First-principles data

crystal  system  functional  remark  net GPC (Rh, 100 °C) [atoms/nm²]  net GPC (Rh, 200 °C) [atoms/nm²]  net GPC (Rh, 300 °C) [atoms/nm²]  net GPC (Rh, 400 °C) [atoms/nm²]
Rh-on-Rh(111) thermal ALD with the Rh(C2H4)2(acac) half-cycle followed by the HCHO half-cycle  doses: 10 Pa for 2 s then 100 Pa for 10 s, with 5 s purges, acac: acetylacetonate  a mean-field microkinetic model on RPBE//rev-vdW-DF2 (worse than guessing on published processes)  this model missed its lab check; the model has no sink for the precursor's carbon, so any that stays limits growth; no growth of Rh; that may be false, as this functional puts deposition too far uphill  0.00  0.00  0.00  0.00